{"formula": "hydroxylated rutile SnO2(110) with 4.7 terminal and 4.7 bridging OH per nm²", "case": "W atom (in F5W; bonded to 5 F, and to O of the surface) of the adsorbed product of the step O-H* + WF6 → O-WF5* + HF, coverage 0.78 per nm²", "xc": "r²SCAN on r²SCAN+rVV10 geometries", "remark": "the product may have lower forms; less sure, as electrons probably drifted into a level that the hole pulls down", "Q_Bader of W (final state, incl. core-hole charge) [e]": 3.19, "core-hole-induced increase in the adsorbate's Bader electron count (overestimates CT)": 0.47}